First-principles data

silicon (space group Fd-3m) substitutionally doped with zinc to 7.7×10²⁰ atoms/cm³ (1.56 atomic percent) (neutral dopants on a regular lattice, r2SCAN cell of the dopant-free crystal) was studied in DFT-r2SCAN (remark: the same calculation in HSE06 missed its lab check), where its relative change in the optical effective mass due to spin-orbit coupling for the undoped host at the same hole density in the rigid-band approximation equals 1 %. GaP (F-43m) with Mg on 6.25% of the Ga sites (1.5×10²¹ cm⁻³) (periodic array of neutral dopants, at the undoped r2SCAN lattice) was studied in DFT-r2SCAN (remark: the same calculation in HSE06 missed its lab check), where its relative change in the optical effective mass due to spin-orbit coupling for the undoped host at the same hole density in the rigid-band approximation equals 3 %. heavily cadmium-doped SiGe (F-43m, 1.5×10²¹ dopant atoms/cm³ on 6.25% of the germanium sites) (ordered-alloy model, periodic arrangement of neutral dopant atoms, cell size and shape as in the undoped r2SCAN bulk) was studied in DFT-r2SCAN (remark: the same calculation in HSE06 missed its lab check), where its relative change in the optical effective mass due to spin-orbit coupling for the undoped host at the same hole density in the rigid-band approximation equals 3 %. Within DFT-r2SCAN, GaSb (F-43m) with Te on 3.12% of the Sb sites (5.5×10²⁰ cm⁻³) (periodic array of neutral dopants, at the undoped r2SCAN+rVV10 lattice) (remark: the same calculation in HSE06 missed its lab check) is found to have a [m_opt(SOC) − m_opt(no SOC)]/m_opt(no SOC) for the rigid-band pristine host with the same number of electrons of 1 %. MgZnO₂ in space group Pmc2₁ doped to 2.6×10²¹ cm⁻³ with Ce on the Mg sublattice (12.5% of sites) (ordered-alloy model, periodic arrangement of neutral dopant atoms, cell size and shape as in the undoped r2SCAN bulk) was studied in DFT-r2SCAN (remark: the same calculation in HSE06 missed its lab check), where its [m_opt(SOC) − m_opt(no SOC)]/m_opt(no SOC) for the rigid-band pristine host with the same number of electrons equals 0.0 %. AlSb (space group F-43m) doped with 5.4×10²⁰ cm⁻³ Te occupying 3.12% of the Sb sublattice (periodic neutral dopants, pristine r2SCAN+rVV10 cell) was studied in DFT-r2SCAN (remark: the same calculation in HSE06 missed its lab check), where its [m_opt(SOC) − m_opt(no SOC)]/m_opt(no SOC) for the rigid-band pristine host with the same number of electrons equals 1 %. Mo-doped MgZnO₂ (Pmc2₁) with 3.12% of the Zn sites replaced by Mo (6.6×10²⁰ cm⁻³) (ordered alloy, periodic array of neutral dopants, at the undoped r2SCAN lattice, site symmetry 1) was studied in DFT-r2SCAN (remark: the same calculation in HSE06 missed its lab check; another form is close in energy, and other methods may prefer it), where its [m_opt(SOC) − m_opt(no SOC)]/m_opt(no SOC) for the rigid-band pristine host with the same number of electrons equals 0.0 %. Within DFT-r2SCAN, heavily selenium-doped AlAs (F-43m, 1.4×10²¹ dopant atoms/cm³ on 6.25% of the arsenic sites) (neutral dopants on a regular lattice, r2SCAN cell of the dopant-free crystal) (remark: the same calculation in HSE06 missed its lab check) is found to have a [m_opt(SOC) − m_opt(no SOC)]/m_opt(no SOC) for the rigid-band pristine host with the same number of electrons of 0.0 %. heavily silicon-doped GaSb (F-43m, 1.1×10²¹ dopant atoms/cm³ on 6.25% of the antimony sites) (periodic neutral dopants, pristine r2SCAN+rVV10 cell) was studied in DFT-r2SCAN (remark: the same calculation in HSE06 missed its lab check), where its relative change in the optical effective mass due to spin-orbit coupling for the undoped host at the same hole density in the rigid-band approximation equals 29 %. Within DFT-r2SCAN, GaSb (space group F-43m) doped with 5.5×10²⁰ cm⁻³ Zn occupying 3.12% of the Ga sublattice (periodic neutral dopants, pristine r2SCAN+rVV10 cell) (remark: the same calculation in HSE06 missed its lab check) is found to have a relative change in the optical effective mass due to spin-orbit coupling for the undoped host at the same hole density in the rigid-band approximation of 27 %. Within DFT-r2SCAN, heavily tin-doped BP (F-43m, 2.7×10²¹ dopant atoms/cm³ on 6.25% of the boron sites) (neutral dopants on a regular lattice, r2SCAN cell of the dopant-free crystal) (remark: the same calculation in HSE06 missed its lab check) is found to have a [m_opt(SOC) − m_opt(no SOC)]/m_opt(no SOC) for the rigid-band pristine host with the same number of electrons of 0.0 %. GaSb (F-43m) with S on 6.25% of the Sb sites (1.1×10²¹ cm⁻³) (periodic array of neutral dopants, at the undoped r2SCAN+rVV10 lattice) was studied in DFT-r2SCAN (remark: the same calculation in HSE06 missed its lab check), where its [m_opt(SOC) − m_opt(no SOC)]/m_opt(no SOC) for the rigid-band pristine host with the same number of electrons equals 2 %. P-4m2 InAlP₂ with 3.4×10²⁰ Cd atoms/cm³ occupying 3.12% of the Al positions (ordered-alloy model, periodic arrangement of neutral dopant atoms, cell size and shape as in the undoped r2SCAN bulk) was studied in DFT-r2SCAN (remark: the same calculation in HSE06 missed its lab check), where its relative change in the optical effective mass due to spin-orbit coupling for the undoped host at the same hole density in the rigid-band approximation equals 3 %.